unmodified tungsten (110), ordered monolayer of the phosphonic acid C4H11O3P (R-PO(OH)2 → RPO3H* + ½ H2, R = butyl), coverage 4.72 molecules nm⁻², 1 per surface cell
functional: optB88-vdW on rev-vdW-DF2 geometries
remark: not checked against measurements; noisy by about 0.05 eV
work function Φ of the uncoated substrate: 5.07 eV

unmodified copper (111), ordered monolayer of the carboxylic acid C5H10O2 (R-COOH → RCOO* + ½ H2, R = butyl), coverage 5.21 molecules nm⁻², 2 per surface cell
functional: optB88-vdW on rev-vdW-DF2 geometries
remark: not checked against measurements; noisy by about 0.05 eV
work function Φ of the uncoated substrate: 5.08 eV

unmodified ruthenium (0001), ordered monolayer of the thiol C11H25NS (R-SH → RS* + ½ H2, R = 11-aminoundecyl), coverage 5.29 molecules nm⁻², 1 per surface cell
functional: optB88-vdW on rev-vdW-DF2 geometries
remark: not checked against measurements; noisy by about 0.05 eV
work function Φ of the uncoated substrate: 5.31 eV

bare Mo(110), ordered monolayer of the carboxylic acid C3H6O2 (R-COOH → RCOO* + ½ H2, R = ethyl), 4.77 molecules per nm², 1 per cell
functional: r²SCAN+rVV10 on rev-vdW-DF2 geometries
remark: not checked against measurements
work function Φ of the uncoated substrate: 4.76 eV

unmodified silver (111), ordered monolayer of the carboxylic acid C13H26O2 (R-COOH → RCOO* + ½ H2, R = dodecyl), coverage 5.56 molecules nm⁻², 2 per surface cell
functional: optB88-vdW on rev-vdW-DF2 geometries
remark: not checked against measurements; noisy by about 0.05 eV
work function Φ of the uncoated substrate: 4.79 eV

unmodified gold (111), ordered monolayer of the thiol C18H38S (R-SH → RS* + ½ H2, R = octadecyl), coverage 3.92 molecules nm⁻², 2 per surface cell
functional: r²SCAN+rVV10 on rev-vdW-DF2 geometries
remark: not checked against measurements; without the herringbone reconstruction
work function Φ of the uncoated substrate: 5.30 eV

unmodified tantalum (110), ordered monolayer of the phosphonic acid C6H7O3P (R-PO(OH)2 → RPO3H* + ½ H2, R = phenyl), coverage 3.72 molecules nm⁻², 2 per surface cell
functional: optB88-vdW on rev-vdW-DF2 geometries
remark: not checked against measurements; noisy by about 0.05 eV
work function Φ of the uncoated substrate: 4.98 eV